Simulation summary

1L-InOBr/1L-MoSi2N4 by r2SCAN+rVV10 with HSE06 band edges -> CBO (InOBr relative to MoSi2N4) -0.755 eV
1L-MoSe2/1L-PtSeS by r2SCAN+rVV10 with HSE06 band edges -> CBO (MoSe2 relative to PtSeS) 0.664 eV
MgI2 on In2Se3-oct by r2SCAN+rVV10 with HSE06 band edges -> CBO (MgI2 relative to In2Se3-oct) 2.87 eV
MgCl2 on HfNCl by r2SCAN+rVV10 with HSE06 band edges -> CBO (MgCl2 relative to HfNCl) 2.34 eV
1L-W0.5Mo0.5Se2/1L-HfS2 by r2SCAN+rVV10 with HSE06 band edges -> CBO (W0.5Mo0.5Se2 relative to HfS2) 1.17 eV
1L-WSi2N4/1L-W0.25Mo0.75Se2 by r2SCAN+rVV10 with HSE06 band edges -> CBO (WSi2N4 relative to W0.25Mo0.75Se2) 0.759 eV
arsenene on InSe by r2SCAN+rVV10 with HSE06 band edges -> CBO (arsenene relative to InSe) 0.455 eV
PdSe2 on ZrSeS by r2SCAN+rVV10 with HSE06 band edges -> CBO (PdSe2 relative to ZrSeS) 1.08 eV
1L-MoSe2/1L-SiH by r2SCAN+rVV10 with HSE06 band edges -> CBO (MoSe2 relative to SiH) -1.17 eV
1L-WTeS/1L-PtSeS by r2SCAN+rVV10 with HSE06 band edges -> CBO (WTeS relative to PtSeS) 0.214 eV
1L-CdBr2/1L-MoS2 by r2SCAN+rVV10 with HSE06 band edges -> CBO (CdBr2 relative to MoS2) 0.644 eV
CdCl2 on WTeSe by r2SCAN+rVV10 with HSE06 band edges -> CBO (CdCl2 relative to WTeSe) 0.374 eV
1L-HfSe2/1L-In2Se3-oct by r2SCAN+rVV10 with HSE06 band edges -> CBO (HfSe2 relative to In2Se3-oct) 0.600 eV
1L-ZrSSe/1L-ZrSeS by r2SCAN+rVV10 with HSE06 band edges -> CBO (ZrSSe relative to ZrSeS) -0.101 eV
1L-WSTe/1L-W0.75Mo0.25S2 by r2SCAN+rVV10 with HSE06 band edges -> CBO (WSTe relative to W0.75Mo0.25S2) 0.899 eV
1L-WSeTe/1L-WTeSe by r2SCAN+rVV10 with HSE06 band edges -> CBO (WSeTe relative to WTeSe) 0.677 eV
1L-BiOCl/1L-Bi2Te2S by r2SCAN+rVV10 with HSE06 band edges -> CBO (BiOCl relative to Bi2Te2S) 0.225 eV
1L-ZrSe3/1L-GaS by r2SCAN+rVV10 with HSE06 band edges -> CBO (ZrSe3 relative to GaS) -1.03 eV
1L-W0.75Mo0.25Te2/1L-GaS by r2SCAN+rVV10 with HSE06 band edges -> CBO (W0.75Mo0.25Te2 relative to GaS) -0.0657 eV
1L-YOBr/1L-PtO2 by r2SCAN+rVV10 with HSE06 band edges -> CBO (YOBr relative to PtO2) 2.65 eV
1L-In2Se3-tet/1L-SbI3 by r2SCAN+rVV10 with HSE06 band edges -> CBO (In2Se3-tet relative to SbI3) 0.0341 eV
1L-PtTe2/1L-HgI2 by r2SCAN+rVV10 with HSE06 band edges -> CBO (PtTe2 relative to HgI2) -0.112 eV
1L-HfSeS/1L-MoO3 by r2SCAN+rVV10 with HSE06 band edges (remark: unreliable, as it has next to no gap) -> CBO (HfSeS relative to MoO3) 0.827 eV
1L-WSeS/1L-MoTe2 by r2SCAN+rVV10 with HSE06 band edges -> CBO (WSeS relative to MoTe2) -0.246 eV